{"formula": "B absorbed at a subsurface interstitial site of the Mo/Si-terminated tetragonal MoSi2(110) surface", "case": "1.9 B atoms/nm², most stable site up to 2.15 Å deep", "xc": "rev-vdW-DF2", "remark": "metastable, as a structure with a displaced host atom lies lower", "vibrational frequency of B in the fixed host (lowest of three modes) [cm⁻¹]": 411, "vibrational frequency of B in the fixed host (middle of three modes) [cm⁻¹]": 565, "vibrational frequency of B in the fixed host (highest of three modes) [cm⁻¹]": 602}